Simulation summary

orthorhombic CuNiSbS3 (P2_12_12_1), Cu on the Ni site | r2SCAN with HSE06 band edges (remark: further charges may be stable) | unpaired electrons (charge 0) 1 | unpaired electrons (charge -1) 0.00
cubic MgIn3(110) slab (Pm-3m), terminated by 2 In, with MgIn beneath and, on the other side, MgIn-terminated, with 2 In beneath | r2SCAN meta-GGA | mean surface energy 0.49 J/m² | mean tensile surface stress averaged over directions 0.7 N/m
rhombohedral Ba3Gd4O9(10-11) slab (R32), O-terminated, with BaO beneath, from the bulk band edges | r2SCAN meta-GGA | ionization potential 4.45 eV
monoclinic LaNiGa(001) slab (P2_1/c), LaGa-terminated, with Ni beneath | r2SCAN meta-GGA | outer atoms move out from slab middle (Ga) -0.07 Å | outer atoms move out from slab middle (La) -0.11 Å
Sb2S3 (C2/m), Mg on Sb's site, site 4i at 0.13 0 0.49 | DD-RSH-CAM | transition level above valence band (+1/-1) 0.31 eV | transition level below conduction band (+1/-1) 1.44 eV
orthorhombic Zr4CN(011) slab (Imma), N-terminated, with 4 Zr beneath | r2SCAN meta-GGA | work function 4.52 eV
thortveitite-type In2Si2O7, In diffusion via vacancies, ion charge: 3, path: the easiest that leads in all three directions | r2SCAN on a learned potential's paths | migration barrier in all three directions 2.88 eV
Zr3Ru3Ge2Si (P-62m), (11-21) surface, ending in 2 Ge over 2 Zr | r2SCAN meta-GGA | work function 4.25 eV